Simulation summary

r²SCAN predicts that an O atom (neighbours Ga at 1.83 Å (which has 5 O), In at 2.11 Å (6 O), In at 2.13 Å (5 O)) in low-density a-InGaZnO$_4$ model with ρ = 5.53 g·cm⁻³ (melt-quench model no. 2, without defects) (remark: not checked against measurements; a learned potential made the glass) has an O 1s binding energy shift in the initial-state approximation, relative to the O mean in the pristine film of -0.45 eV.